Computed values

α-cristobalite SiO2(101) surface with 4.9 single silanol groups per nm², band of the rock of CH2 bonded to C and N (mixed with the rock of CH3 bonded to C; the 2nd highest in wavenumber of 3 such; one mode per cell) at the reacting site after the step O-H* + Hf(NEt2)4 → O-Hf(NEt2)3* + HNEt2, cell area 1.6 nm²
functional: r2SCAN+rVV10
remark: not checked against measurements; the product may have lower forms
IR intensity per cell from the dynamic dipole normal to the surface: 0.2 km/mol

β-Si3N4(0001) (NH2: 6.0 nm⁻², NH: 6.0 nm⁻²), band of the skeletal bend at CH bonded to two C (the 3rd highest in wavenumber of 3 such; one mode per cell) at the reacting site after the step N-H* + SiPh(OMe)3 → N-SiPh(OMe)2* + MeOH, cell area 1.5 nm²
functional: DFT (PBEsol)
remark: not checked against measurements; the product may have lower forms; less sure, as it couples to atoms that were held; rough, from few k-points
infrared intensity per cell, sum of the two in-plane polarizations: 0.1 km/mol